Simulation summary

crystal	symmetry	theory	remark	result
TiGaO	P4/nmm	rVV10	without LO-TO splitting	highest zone-center phonon 763 cm⁻¹
AlNbTiC	P63mc	DFT-r2SCAN	-	density 5.270 g/cm³; mean distance to the nearest neighbour 2.317 Å; lattice constant a 3.067 Å; lattice constant c 13.90 Å; shortest distance from Al to another atom 2.873 Å